Calculated properties

| Compound | Space group | System | Method | Remark | Result |
|---|---|---|---|---|---|
| regular Si-N bond near the interface of Si3N4 on the polar faces of Al0.25Ga0.75N | - | 1.1 Å into the amorphous Si3N4 from interface 2, the N face, (000-1), of Al0.25Ga0.75N against Si3N4, total charge 0, reaction: Si-N + H2 → Si-H + H-N | HISS | one path at one site in one model; the bonds that change differ from those named; not checked against measurements | energy of the initial state relative to the neutral site alone and H2 in the gas 0.15 eV; energy of the transition state relative to the neutral site alone and H2 in the gas 2.48 eV; energy of the final state relative to the neutral site alone and H2 in the gas 0.04 eV |
| amorphous Al2O3 between Mo(110) electrodes with 6.2 more O per nm² | - | O atom (bonded to 3 Al at 1.75 to 1.94 Å; 2.4 Å from the defect's centre; 3.0 Å into the amorphous Al2O3 from the electrode's outer plane) at an O vacancy (1.2 Å outside the electrode's outer plane) in a stack | PBEsol ΔSCF on r²SCAN geometries | atoms' shifts narrowly missed their lab check; one small model of the interface; the stack has a lower, rebuilt form | core-level O 1s binding-energy shift (relative to the same atom without the defect) -0.07 eV; initial-state part of the O 1s shift (relative to the same atom without the defect) 0.31 eV; final-state (screening) part of the O 1s shift (relative to the same atom without the defect) -0.38 eV |
| a Si vacancy with added 3 H near the interface of HfO2/SiO2 on Si(001) | - | 3.0 Å into the Si from interface 1, the upper (001) face of Si against SiO2 | DFT-r2SCAN | one site in one model; this method missed its lab check | Si-H bond length (charge state 0) 1.485 Å; harmonic Si-H stretch wavenumber (charge state 0) 2194 cm-1; anharmonic Si-H stretch wavenumber (charge state 0) 2117 cm-1; harmonic Si-D stretch wavenumber (charge state 0) 1579 cm-1; anharmonic Si-D stretch wavenumber (charge state 0) 1539 cm-1 |
| SiBrN(CH3)2* decomposition to N(CH3)2* and SiBr* over the Si-terminated (210) facet of HfSi (lattice parameters ordered b < c < a) | - | - | harmonic transition-state theory on optB88-vdW//rev-vdW-DF2 | the same calculation in rev-vdW-DF2 missed its lab check on barriers | log10 of the forward rate constant in s⁻¹ (200 °C) 5.2; log10 of the forward rate constant in s⁻¹ (300 °C) 6.7; log10 of the forward rate constant in s⁻¹ (400 °C) 7.7; log10 of the backward rate constant in s⁻¹ (300 °C, per site at unit coverages) 8.7 |
| dimethylamine on bare RuO2 (110) | - | non-dissociative adsorption, θ = 0.85 nm⁻² | r²SCAN+rVV10 | the slab's magnetism is unchecked; the slab's magnetism is probably much exaggerated | net Bader charge on the adsorbate 0.23 e; work function change on adsorption -0.84 eV; magnitude of the adsorbate's Hirshfeld spin moment 0.00 μB |
| interfacial diffusion of B at the Rh(111)/Ti(0001) coincidence interface | - | near-coincidence match 16:13, rotated through 13.9°, Ti layer strained in plane by 1.6% and 1.6% | DFT-r2SCAN | this method missed its lab check; an idealized interface | energy of the interstitial B above the most stable state of B there 0.00 eV |
| Ge dangling bond (backed by two Si and one Ge) with added OH near the interface of SiO2 on relaxed Si0.5Ge0.5(001) | - | 0.9 angstroms inside the Si0.5Ge0.5 from interface 1 | DFT-HSE06 | one site in one model; the site was built around H, so may be tight; a lower structure may be missing; not checked against measurements | binding energy (positive if bound) relative to a free OH radical (charge 0 before and after) 3.87 eV; binding energy (positive if bound) relative to a free OH radical (Fermi level at the VBM of Si0.5Ge0.5) 3.87 eV; binding energy (positive if bound) relative to a free OH radical (Fermi level at mid-gap of Si0.5Ge0.5) 3.71 eV; binding energy (positive if bound) relative to a free OH radical (Fermi level at the CBM of Si0.5Ge0.5) 3.24 eV |
| 4H-SiC | P63mc, #186 | nearest-neighbor H_i–Ti_Si pair, Si site with quasi-cubic stacking, spin magnetic moments of 1 μB in the 0 charge state and 0 μB in the -1 charge state, with the 0 state in a metastable atomic configuration | DFT-r2SCAN | one charge is never the lowest (negative U); such energies were too low in their lab check | vertical emission energy if radiative (electron capture at charge 0) 1.77 eV; vertical photoionization energy (electron release from charge -1) 2.45 eV; vertical emission energy if radiative (hole capture at charge -1) 0.16 eV; vertical photoionization energy (hole release from charge 0) 0.84 eV |
| inverse spinel Zn2SnO4 | P4122 | Re on Sn's site, with the pure elements as reservoirs | rev-vdW-DF2 with HSE06 band edges | not checked against measurements | formation energy with Fermi level in mid gap 0.09 eV; most stable charge with Fermi level in mid gap 2 e |
| hydroxylated α-Al2O3(0001), with 15.3 bridging OH per nm² | - | ordered monolayer of the aminosilane C10H16F9NSi (O-H* + R-SiMe2(NMe2) → O-SiMe2R* + HNMe2, R = 1H,1H,2H,2H-perfluorohexyl) | rev-vdW-DF2 | not checked against measurements; a small difference, which magnifies errors | reaction energy per added molecule (on going from 2.04 to 2.56 per nm², negative if favourable) -0.5 eV; reaction energy per added molecule (on going from 2.56 to 3.41 per nm², negative if favourable) 4.4 eV |
| NbC | Fm-3m | Be migration by the vacancy mechanism, on C's site, paired with a vacancy of C | RPBE on r²SCAN geometries | not checked against measurements; the ideal crystal is unstable in this method; sensitive to the numerical settings; activation energies built on it missed their lab check | migration barrier (in all three dimensions) 2.15 eV; top of the highest hop in which the guest moves (above the lowest guest-vacancy pair) 2.04 eV |
| wurtzite GaN | P63mc, #186 | point defect Pt_i, charge +1, spin 1/2, about C1 symmetry, nucleus: Ga with 4 N at 1.92 to 1.98 Å and 1 Pt at 2.65 Å, 2.65 Å from the atom with the most spin | DD-PBE0 on HSE06 geometries | - | net spin on the atom (in its Voronoi cell) -0.001 electrons |
| AlN | P63mc, #186 | Ni replacing Al at a mixed edge–screw threading dislocation with an a+c Burgers vector, b = (1/3)⟨11-23⟩, u = [0001], gliding on (1-100), lowest-energy core of those found, linear defect density 1/(10.0 Å) | HSE06 on r²SCAN geometries | the same calculation in r2SCAN missed its lab check in Si; may not be converged with the cell's size | binding energy to the dislocation (positive if they attract, Fermi level 1.35 eV above the valence band) 1.77 eV; binding energy to the dislocation (positive if they attract, Fermi level 4.15 eV above the valence band) 2.32 eV |
| hydroxylated wurtzite ZnO(0001) (5.6 bridging OH nm⁻²) | - | reaction O-In(acac)2* + H2O → O-In(OH)(acac)* + Hacac (co-reactant's ligand exchange; following O-H* + In(acac)3 → O-In(acac)2* + Hacac; the grafted In is bonded to one O and one OH of the surface), periodic surface cell, 1.08 nm² | transition-state theory on rev-vdW-DF2//r²SCAN+rVV10 | r2SCAN+rVV10 missed its lab check on barriers; a lower path may exist; the polar slab has an unscreened field; the products lie above the transition state | log10 of the rate constant of crossing the barrier in s⁻¹ (from an intermediate, 400 °C) 7.0 |
| monoclinic ZrO2 | - | nearest-neighbor H_i–Sc_Zr pair, charge +1, spin 1/2, about C1 symmetry, nucleus: Zr with 7 O at 2.02 to 2.29 Å, 2.18 Å from the atom with the most spin | DFT-HSE06 | a lower, rearranged state exists | quadrupole coupling eQVzz/h of ⁹¹Zr 22.7 MHz; field-gradient asymmetry η 0.19; net spin on the atom (in its Voronoi cell) -0.014 electrons; net s spin on the atom (in its PAW sphere) -0.003 electrons; net p spin on the atom (in its PAW sphere) -0.001 electrons; net d spin on the atom (in its PAW sphere) -0.011 electrons |
| Sb-site-doped InSb (F-43m) with 4.5×10²⁰ S atoms per cm³ (3.12% of that sublattice) | - | periodically repeated neutral impurity, at the pure host's r2SCAN+rVV10 lattice constants, SOC not included | DFT-r2SCAN | not checked against measurements | number of free electrons per dopant 1 |